DFT results

Compound  Space group  Case  Theory  Theoretical Eg [eV]
Pt2ScZn(110) slab  P4/mmm, #123  9.3 Å film  HSEsol  0.00
AuCaGaIn(010) slab  Cmc21, #36  10.5 Å film  PBEsol  0.00